Computed values

crystal	theory	site magnetic moment (max.) [μ_B]	Js [T]	magnitude of the spin polarization at the Fermi level [%]	E(lowest non-FM order) − E(FM) [meV per magnetic atom]
A15 trichromium silicide	DFT-r2SCAN	1.01	0.00	0.0	-8